Ge on Zr's site next to interstitial O in monoclinic ZrO2 [P21/c] (charge 0, on the O site with 4 Zr at 2.15 to 2.27 Å, atom: Ge with 5 O at 1.82 to 1.93 Å, part of the defect) was studied in r2SCAN ΔSCF (remark: such values missed their lab check), where its ΔEB(Ge 2p) relative to Ge_Zr (q = 0) equals 0.02 eV, its initial-state component of the Ge 2p XPS chemical shift, referenced to germanium substituting for zirconium in the 0 charge state equals 0.02 eV and its final-state component of the Ge 2p CLS (vs. Ge_Zr with q = 0) equals 0.00 eV.